r2SCAN predicts that cubic KO3Ta (P4/mbm before relaxation) has an energy difference ΔE with respect to the Pnma phase of -285.0 meV atom⁻¹.
MACE-MPA-0 (machine-learned potential) gives the tantalum vanadium carbide TaVC2 in P4/mmm a lowest optical phonon frequency at Γ (imaginary shown as negative) of 160.2 cm^-1.